First-principles data

crystal	symmetry	system	theory	remark	result
Ti5TaCo6	-	(010) film, about 12 Å thick ({110} on the underlying cubic axes), with Ir for the outermost Co	BLYP	-	vacuum work function 3.45 eV
S₁₀Sn₂Ti₂V	C2/m, no. 12	-	DFT-r2SCAN	-	magnetic moment per atom 0.07 μB/atom
C₄Nb₂Ti₃(0 0 1) surface	C2/m, no. 12	13.1 Å thick layer	r2SCAN+SOC	-	D(E) averaged from about 0.2 eV below to about 0.2 eV above E_F 0.499 states/eV per atom
CuAl2Se4	P-42m	neutral Se vacancy, 28-atom cell	DFT-PBEsol	-	D(E) averaged from about 0.4 eV below to about 0.4 eV above E_F 0.428 states/eV per atom
Li₄H₁₆As₃PC₄O₁₂	P1, no. 1	-	MACE-MPA-0+D3(BJ) (machine-learned potential)	-	energy relative to the composition-weighted average of LiH₄PCO₃ and LiH₄AsCO₃ in their P21/c forms 0.384 meV atom⁻¹
B₂Ba₂CoO₆(1 0 0) surface	C2/m, no. 12	8.3 Å thick layer	r2SCAN+rVV10	not the ground state	magnetic moment per atom 0.27 μB/atom
hexagonal WSi2	P6222	As substituting for Si, 1 in 18	MACE-MPA-0 (machine-learned potential)	-	ΔE_sub 1.51 eV
AuH₂Li(112̄0) surface	R3̄m, no. 166	7.8 Å thick layer	DFT-HSE06	-	electron affinity (EA) 3.43 eV